According to r²SCAN, beta-MoSi2 [P6222] has a lowest optical-branch frequency at the BZ center (negative for an imaginary mode) of 199.3 cm^-1.
According to MACE-MPA-0 (machine-learned potential), stannite Cu2HgSiTe4 [I-42m] ((001) in-plane biaxial strain of -3.6%, no out-of-plane cell relaxation) has a lowest optical-branch frequency at the BZ center (negative for an imaginary mode) of 33.54 cm^-1.
According to GGA-PBEsol, TiBiO3 [Pm-3m] has a lowest optical-branch frequency at the BZ center (negative for an imaginary mode) of -78.36 cm^-1.
At the GFN1-xTB (tight binding) level, platinum(IV) sulfide (PtS2) [P-3m1] (uniaxially strained by +1.6% along [1-100], zero transverse strain) shows a lowest optical-branch frequency at the BZ center (negative for an imaginary mode) of -293.9 cm^-1.